DFT results

Crystal & Symmetry & Theory & Remark & E_f [eV per atom] & experiment \\
\hline
CsTaBr6 & R-3 & MS-PBEl & - & -1.21 & - \\
NaLiVF6 & P312 & OFR2 & doubtful: it includes the strain energy of another functional's geometry & -2.88 & - \\
HgSnBi2 & Pm-3m & PET-OMat-S (machine-learned potential) & - & 0.12 & - \\
Sc4Bi2SeS & I-4m2 & rev-vdW-DF2 & doubtful: it includes the strain energy of another functional's geometry & -1.18 & - \\
SnBi2HfO6 & R3 & HSE06 & - & -1.78 & - \\
La4Ag5Au & Amm2 & PBEsol & - & -0.33 & - \\
InGa3N2As2 & P3m1 & PET-OMAD-S (machine-learned potential) & - & -0.12 & - \\
Sc3Hf2TaCo6 & Cmmm & optB88-vdW & doubtful: it includes the strain energy of another functional's geometry & -0.41 & - \\
C8H18N2Te4 & C2/m & HSE06+D3(BJ) & doubtful: it includes the strain energy of another functional's geometry & 0.02 & - \\
Mg2SiO4 & I4/mmm & RPA@r2SCAN & doubtful: it includes the strain energy of another functional's geometry & -2.77 & Mg2SiO4 (olivine, Pnma): formation enthalpy = -508.2 kcal/mol (298 K) \\
ordered Ta0.25Nb1.75N & P3m1 & PBEsol & - & -0.95 & - \\
CrPd2Rh & P4/mmm & r2SCAN & doubtful & -0.07 & - \\
Rb2CaMgSb2 & Ima2 & r2SCAN & - & -0.85 & - \\
Au7Al & P-1 & MS-B86bl & doubtful: it includes the strain energy of another functional's geometry & -0.14 & - \\
Zr3S3Se2Te & P3m1 & r2SCAN+D3(BJ) & doubtful: it includes the strain energy of another functional's geometry & -1.46 & - \\
Mg2Cd2S3Se & Pmm2 & HSE06 & - & -1.13 & - \\
V2PdAuS4 & P-31m & PET-MAD-S 1.6 (machine-learned potential) & - & -0.86 & - \\
InSiTe3 & P-31m & SevenNet-l3i5+D3(BJ) (machine-learned potential) & - & -0.20 & - \\
Ta3NbC5 & Cm & OFR2 & doubtful: it includes the strain energy of another functional's geometry & -0.25 & - \\
PdNiSn & P4/nmm & r2SCAN & - & -0.29 & - \\
Ge4SSeTe2 & Cmmm & PET-OMAD-S (machine-learned potential) & - & -0.11 & - \\
Ba2IrRhBi2F2 & P-4m2 & vdW-DF-cx & doubtful: it includes the strain energy of another functional's geometry & -1.68 & - \\
Ca2Ru2N3 & C2/m & PBEsol & - & -0.39 & - \\
CuBr2 & C2/m & rev-vdW-DF2 & - & -0.53 & formation enthalpy = -141.8 kJ/mol, or -0.4899 eV/atom (monoclinic) \\
TaMoSi2 & R-3m & PET-MAD-S 1.6 (machine-learned potential) & - & 0.11 & - \\
PtNiGeSi & P4mm & r2SCAN & - & -0.31 & - \\
NiCu3Al3 & R3m & PBEsol & - & -0.18 & - \\
Eu2InBi5 & I4/mmm & MS-PBEl & not the ground state; doubtful: it includes the strain energy of another functional's geometry & -0.52 & - \\
Lu2Zn3Si & Fmmm & PET-OMAD-S (machine-learned potential) & - & -0.47 & - \\
Pd5RhCo10 & C222 & PET-OMat-S (machine-learned potential) & - & 0.07 & - \\
C10H8BF2N2 & P-1 & PET-MAD-S 1.6+D3(BJ) (machine-learned potential) & - & -0.43 & - \\
CaCu4In2Sn & R-3m & PET-OMat-S (machine-learned potential) & - & -0.05 & - \\